Simulation summary

Sc5TiAu4 (space group P4/mmm) / r2SCAN / mean Bader effective charge QB of Sc: 1.53 e / mean Bader effective charge QB of Ti: -0.79 e / mean Bader effective charge QB of Au: -1.72 e
Ag3AmS3 (space group R-3) / r2SCAN / mean Bader effective charge QB of Ag: 0.39 e / mean Bader effective charge QB of Am: 1.67 e / mean Bader effective charge QB of S: -0.95 e